{"formula": "RbK2P", "sg": "Fm-3m, #225", "case": "S_{P}, 1 out of 8", "xc": "PBEsol+D3(BJ)", "remark": "doubtful", "substitution energy [eV]": -0.9}
{"formula": "Zr5Si3", "sg": "Fmmm, #69", "case": "Ga_{Si} (9-fold site), 1 out of 12", "xc": "r2SCAN+D3(BJ)-ATM+SOC", "substitution energy [eV]": 0.9}
{"formula": "K3BAs2", "sg": "C2/c, #15", "case": "Te_{As}, 1 out of 8", "xc": "r2SCAN+D3(BJ)-ATM", "remark": "doubtful: it includes the strain energy of another functional's geometry", "substitution energy [eV]": 0.6}
{"formula": "Ag2Cu5Al5", "sg": "P3m1, #156", "case": "Ni_{Ag} (next to 9 Ag and 3 Cu), 1 out of 8", "xc": "PBEsol", "substitution energy [eV]": 0.4}
{"formula": "YScN2", "sg": "Cmmm, #65", "case": "P_{N} (site 4 of 4), 1 out of 24", "xc": "MACE-MPA-0 (machine-learned potential)", "substitution energy [eV]": 2.3}
{"formula": "Ge5Si2", "sg": "Cm, #8", "case": "As_{Si} (site 3 of 4), 1 out of 12", "xc": "PET-OMat-S (machine-learned potential)", "substitution energy [eV]": 0.3}
{"formula": "Cs2Sr2AsBi", "sg": "P4mm, #99", "case": "Ge_{Bi}, 1 out of 4", "xc": "PBEsol", "substitution energy [eV]": 1.9}
{"formula": "ilmenite-type ZnGeO3", "sg": "R-3", "case": "Ni substituting for Ge, 1 in 8", "xc": "HSE06", "substitution energy [eV]": 3.1}
{"formula": "CrTi3C2N2", "sg": "P4mm", "case": "B substituting for C (next to 1 Cr and 5 Ti), 1 in 8", "xc": "PBEsol", "substitution energy [eV]": 0.9}
{"formula": "Mg2AgInS4", "sg": "I-42m, #121", "case": "Sb_{Mg}, 1 out of 10", "xc": "PBEsol", "substitution energy [eV]": 4.4}
{"formula": "HfZr2TaS8", "sg": "C2/m, #12", "case": "P_{S} (site 3 of 4), 1 out of 16", "xc": "rVV10", "substitution energy [eV]": 2.4}
{"formula": "ordered W0.8Mo0.2S2", "sg": "R3m, #160", "case": "As_{S} (site 5 of 10), 1 out of 30", "xc": "HSE06+D3(BJ)", "substitution energy [eV]": 2.2}
{"formula": "TiSn3S4Se4", "sg": "Pm, #6", "case": "Al_{Sn} (site 3 of 3), 1 out of 6", "xc": "r2SCAN+D3(BJ)", "substitution energy [eV]": -0.7}
{"formula": "Cs2TaBr2I4", "sg": "C2/m, #12", "case": "K_{Cs}, 1 out of 8", "xc": "PBEsol", "substitution energy [eV]": 0.4}
{"formula": "Ga2Al2N3P", "sg": "R3m, #160", "case": "Ge_{Al} (3-fold site), 1 out of 8", "xc": "SevenNet-0 (machine-learned potential)", "remark": "doubtful: it relaxed to a cell whose proportions differ from the given one's by over 8%", "substitution energy [eV]": 2.5}
{"formula": "Mg4Ag5Bi", "sg": "P4/mmm, #123", "case": "Sb_{Bi}, 1 out of 4", "xc": "r2SCAN", "substitution energy [eV]": 0.1}